Computed values

| Formula | Symmetry | System | Method | Remark | Result |
|---|---|---|---|---|---|
| substitutional zirconium on an tungsten site in a-W2N | - | mean over sites | PBEsol on r2SCAN geometries | not checked against measurements; a learned potential made the glass; some hops end in hardly any well; some hops differ from the host atom's; sites were chosen for an easy hop of the host's atom | activation energy of the vacancy hop relative to W's own (barrier difference less binding) -1.58 eV |
| H_i defect in amorphous In-Ga-Zn oxide, cation ratio In:Ga:Zn = 2:1:3 | - | mean over sites | HISS + transition-state theory with r2SCAN prefactors | a learned potential made the glass; not checked against measurements; in r2SCAN it would probably ionise first at some sites | log10 of the lowest-barrier hop's rate per second (charge -1, H moves among the metals, at 100 °C) 1.9; log10 of the lowest-barrier hop's rate per second (charge -1, H moves among the metals, at 250 °C) 5.1; log10 of the lowest-barrier hop's rate per second (charge -1, H moves among the metals, at 400 °C) 7.0 |
| rhombohedral LaAlO3 | No. 167 | La monovacancy, in its lowest form at each charge | HSE06 hybrid DFT | rough, as the host's stress is far from linear; it may have changed its form; not checked against measurements | change in formation energy at -2% biaxial strain in the (001) plane (charge -3, Fermi level at the valence band top) -121 meV |
| m-ZrO2 | - | In interstitial migration, path: the lowest for long-range travel within one plane, charge +3 | r2SCAN meta-GGA | a rival form or path lies close; not checked against measurements | migration barrier at a hydrostatic volume change of -1.5% 2.353 eV; migration barrier at a hydrostatic volume change of +1.5% 1.989 eV; migration barrier at -2% biaxial strain in the (001) plane 2.225 eV; migration barrier at +2% biaxial strain in the (001) plane 2.042 eV; migration barrier at -1% strain under uniaxial stress along [100] 2.239 eV; migration barrier at +1% strain under uniaxial stress along [100] 2.121 eV |
| bare Al(111) | - | O atom (bonded to H and C, and to Al of the surface; donating an H bond to O) of intact adsorbed acetylacetone (enol), coverage 0.91 per nm² | PBEsol ΔSCF on r2SCAN+rVV10 geometries | its lab check passed, but had no case like this | core-level O 1s binding energy (from the Fermi level, calibrated to one measured line) 533.05 eV |
| gas-phase protolysis Al(N(CH3)2)3 + CH3OH → Al(N(CH3)2)2(CH3O) + HN(CH3)2 | - | - | collision theory for hard spheres 5 Å across | not checked against measurements; no saddle was found, and the real rate may be far lower | log10 of an upper bound on the rate constant in cm³ molecule⁻¹ s⁻¹ (100 °C, high-pressure limit) -9.4; log10 of an upper bound on the rate constant in cm³ molecule⁻¹ s⁻¹ (200 °C, high-pressure limit) -9.3; log10 of an upper bound on the rate constant in cm³ molecule⁻¹ s⁻¹ (300 °C, high-pressure limit) -9.3; log10 of an upper bound on the rate constant in cm³ molecule⁻¹ s⁻¹ (400 °C, high-pressure limit) -9.2 |
| wurtzite GaN | P63mc | Ge on Ga's site, charge +1, no free-carrier scattering, 1e20 defects/cm³, averaged over directions | PBEsol (partly with r2SCAN force constants) + T-matrix and Boltzmann transport | the same calculation in r2SCAN missed its lab check on dopants that give free carriers | lattice thermal conductivity at 300 K (with only the defect's mass change) 224 W/(m K) |
| gas-phase dissociative electron attachment e⁻ + HfMeF2 → HfMeF + F⁻ | - | - | CCSD(T)//ωB97X-D3(BJ) | not checked against measurements; the spin-orbit correction may lower a closed shell slightly too much | thermochemical threshold energy at 0 K 3.34 eV |
| alpha-Al2O3 | No. 167 | N in an interstitial position, charge 0, spin 1/2, about C1 symmetry, nucleus: O with 4 Al at 1.83 to 2.08 Å, 2.35 Å from the atom with the most spin | HSE06 hybrid DFT | - | principal ¹⁷O hyperfine value (smallest in size) -10.6 MHz; principal ¹⁷O hyperfine value (middle in size) -10.7 MHz; principal ¹⁷O hyperfine value (largest in size) -27.2 MHz; core-polarization part of the isotropic ¹⁷O hyperfine coupling 4.02 MHz |
| α-cristobalite SiO2 (101) with silanol number α_OH = 4.9 nm⁻² (single silanols) | - | N atom (in C4H14HfN3; bonded to 2 H and Hf; accepting an H bond from O) of the adsorbed product of the step O-Hf(C5H5)(NMe2)2* + NH3 → O-Hf(NH2)(NMe2)2* + CpH (earlier: HfCp(NMe2)3 binds at O-H and loses NMe2 as HNMe2), coverage 0.61 per nm² | PBEsol ΔSCF on r2SCAN+rVV10 geometries | its lab check passed, but had no case like this; the product may have lower forms | core-level N 1s binding energy (from the vacuum level of the adsorbate-free surface, calibrated to one measured line) 403.46 eV |
| gas-phase electron-impact dissociative ionization Ru(allyl) + e⁻ → Ru⁺ + allyl + 2e⁻ | - | - | CCSD(T)//ωB97X-D3(BJ) | not checked against measurements; a large triples correction; an atom's spin-orbit lowering may be too small | thermochemical threshold energy at 0 K 10.04 eV |
| O-precovered Ru(0001) (0.25 ML, hcp sites, 2×2) | - | I atom (bonded to 3 Ru of the surface) of reacted SiH2I2 (split into HISi (on O and Ru), H (on Ru) and I (on Ru)), coverage 0.99 per nm² | RPBE ΔSCF on r2SCAN+rVV10 geometries | not checked against measurements; other products may be lower | core-level I 3d5/2 binding-energy shift (relative to I bonded to Si in gaseous SiH2I2, after adding the adsorbate-free surface's work function) -1.81 eV |